MnSc2HfSe6 [P-1] by r2SCAN+rVV10 -> highest magnetic moment on any atom 4.32 μB, μ0M 0.00 T, energy gain of the FM state over the most stable alternative spin configuration -14 meV per magnetic atom
B1 MnO (100) by r2SCAN -> E_surf 0.77 J m⁻²
pyrochlore Bi2O7Zr2 by r2SCAN -> density ρ 7.67 g/cc, decomposition energy ΔEd (compound minus competing phases) 75 meV/atom, cohesive energy 5.81 eV atom⁻¹
O2SeZn3 [P21] by r2SCAN+rVV10 -> volume per atom 15.2 Å^3/atom
MoAgSi2 [P21] by r2SCAN -> enthalpy of formation 0.10 eV atom⁻¹
BaZrN2 [P4/nmm] by r2SCAN -> shear modulus G 42 GPa, Young's modulus E 113 GPa
Mn2(CN2)N [P-4m2] by r2SCAN+rVV10 -> density ρ 3.68 g/cc, decomposition energy ΔEd (compound minus competing phases) 137 meV/atom, cohesive energy 5.15 eV atom⁻¹, DOS(EF) 0.21 per eV per atom
Pd8Si [Pbcm] by r2SCAN -> magnetic moment 0.00 μB per atom